{"formula": "SiN(C(CH3)(NCH3))(CH3)* on Ni(111)", "xc": "rev-vdW-DF2", "closest N(ads)–Ni(surf) contact [Å]": 1.99, "closest Si(ads)–Ni(surf) contact [Å]": 2.13, "largest C-N bond length inside the adsorbate [Å]": 1.47, "internal C-C bond length of the adsorbate [Å]": 1.50, "internal N-Si bond length of the adsorbate [Å]": 1.76}